Computed values

Within GFN1-xTB (tight binding), AgCu5I6 [Pm] is found to have a hole effective mass (harmonic mean over directions) of 0.831 m0.
Within PET-OMat-S (machine-learned potential), a sheet of GeSe (+1.5% biaxial strain in its plane) (remark: doubtful: it relaxed to a cell whose proportions differ from the given one's by over 8%) is found to have an E_strain of 2.262 meV/atom and a mean in-plane 2D stress (positive = tensile) of 0.450 N/m.
Within SCAN, BaSrZrGeO6 [F-43m] (remark: doubtful: it includes the strain energy of another functional's geometry) is found to have an E_f of -3.11 eV atom⁻¹.
Sn2OF2 [C2/m, #12] was studied in r2SCAN+rVV10, where its E_f equals -2.06 eV atom⁻¹.